Formula	Symmetry	Case	Functional	Remark	Result	experiment
Ta4GaGeC2	P-6m2	on the lattice of V4GaGeC2	DFT (r2SCAN)	-	density of states within about 0.2 eV of the Fermi energy 0.287 states/eV per atom	-
Ta2ReS4Se2	P3m1	-	optB88-vdW	-	magnetic moment 0.0 Bohr magnetons per atom	-
Sb<sub>2</sub>S<sub>3</sub>	R-3c, #167	P = 1.5 GPa	TM	-	median optical transition energy E<sub>med</sub> 3.540 eV	-
W2IrRh3Al2	Fmm2	-	DFT-PBEsol	-	average volume per atom 14 Å^3/atom	-
PrIrSi	P4/nmm, #129	-	PET-OMat-S (machine-learned potential)	-	elastic constant C<sub>44</sub> 53.66 GPa; ν<sub>VRH</sub> 0.158; isotropic aggregate V<sub>P</sub> 4.017 km/s; S-wave velocity of the polycrystalline material 2.559 km/s; θ<sub>D</sub>^el 303.3 K	-
thortveitite-type In<sub>2</sub>Si<sub>2</sub>O<sub>7</sub>	-	uniaxial strain ε = +0.8% along [001]	DFT (r2SCAN)	-	conduction-band effective mass 0.38 m_e	-
HfWNbC3	P3m1	-	hybrid DFT (HSE06)	-	density of states within about 0.2 eV of the Fermi energy 0.266 states/eV per atom	-
fcc Al	-	-	HISS	-	calculated E<sub>g</sub> 0.0 eV	band gap 0 eV (a metal, no gap)
Zn3HgSSe3	Pm	-	hybrid DFT (HSE06)	-	calculated E<sub>g</sub>^dir 1.576 eV; median optical transition energy E<sub>med</sub> 6.388 eV	-
IrCr<sub>2</sub>SbO<sub>8</sub>	Cmmm, #65	lattice parameters set to IrCr<sub>2</sub>BiO<sub>8</sub> values	DFT (r2SCAN)	doubtful	average nearest-neighbour interatomic distance 1.985 Å; average nearest-neighbor distance at the 6-coordinate Sb site 2.018 Å	-
Tl2CdGeO4	I-4	-	DFT-PBEsol	-	ρ 7.979 g/cm^3; average nearest-neighbour interatomic distance 2.079 Å; lattice parameter a 5.978 Å; unit-cell parameter c 7.663 Å; average nearest-neighbor distance at the 4-coordinate Tl site 2.787 Å	-
BaNi3O4	Cmmm	-	DFT (r2SCAN)	not the ground state	magnetic moment 0.2 Bohr magnetons per atom	-
EuNi<sub>5</sub>	P6/mmm, #191	-	PBEsol+SOC	-	density of states within about 0.2 eV of the Fermi energy 1.935 states/eV per atom; highest spin moment of any atom 6.328 μB; largest orbital moment magnitude on any atom 0.776 μB	-
CsRbMg<sub>2</sub>Bi<sub>2</sub>	P4mm, #99	-	DFT-PBEsol	-	average volume per atom 36 Å^3/atom	-
CaRuO4	I41/amd	-3% biaxial strain in the (001) plane, other dimensions held	DFT-PBEsol	-	directionally averaged hole effective mass (harmonic mean) 2.639 m_e; highest spin moment of any atom 0.970 μB; energy relative to the unstrained structure 16.67 meV atom⁻¹; mean in-plane normal stress in the tension-positive convention -6.218 GPa	-
Fe<sub>14</sub>CoCd	Cmmm, #65	+1.2% isotropic strain within the (001) plane	DFT (r2SCAN)	-	density of states within about 0.4 eV of the Fermi energy 0.624 states/eV per atom; spin polarisation near the Fermi level -58.98 %; highest spin moment of any atom 2.807 μB; mean in-plane normal stress in the tension-positive convention 3.566 GPa	-
Mn<sub>4</sub>HgO<sub>5</sub>	I4/m, #87	-	DFT-PBEsol	-	reflectivity R(λ = 589 nm) 19.86 %; refractive index at a wavelength of 589 nm 2.141; optical constant k at λ = 589 nm 0.905; refractive index at a wavelength of 193 nm 1.860; optical constant k at λ = 193 nm 1.371	-
Cu<sub>6</sub>Sn	R-3m, #166	+0.75% isotropic strain within the (10-10) plane	SevenNet-0 (machine-learned potential)	-	average volume per atom 13 Å^3/atom	-
SrIrNi	Imma, #74	uniaxial strain ε = -1.6% along [100]	HSE12s+SOC	-	calculated E<sub>g</sub> 0.0 eV	-
HfNb<sub>3</sub>Si<sub>2</sub>C<sub>6</sub>	P3m1, #156	-	PET-MAD-S 1.6 (machine-learned potential)	-	ΔE<sub>f</sub> -0.1 eV/atom	-
TaVO<sub>4</sub>	Pmn2<sub>1</sub>, #31	-	DFT (r2SCAN)	-	ρ 7.308 g/cm^3; average nearest-neighbour interatomic distance 1.907 Å; lattice parameter a 3.070 Å; b-axis lattice constant 9.374 Å; unit-cell parameter c 4.673 Å; average nearest-neighbor distance at the 6-coordinate V site 2.023 Å	-
SrBa2PbTe4	P2/m	-	DFT (r2SCAN)	-	lowest zone-centre optic mode frequency (negative when imaginary) 32.88 cm-1	-
AsFCl₂	Cm	under 2 GPa pressure	r2SCAN+D3(BJ)	doubtful: it relaxed to a cell whose proportions differ from the given one's by over 8%	calculated E<sub>g</sub> 3.7 eV	-
ZrWSnS<sub>6</sub>	P3m1, #156	-	optPBE-vdW	doubtful: it includes the strain energy of another functional's geometry	ΔE<sub>f</sub> -0.9 eV/atom	-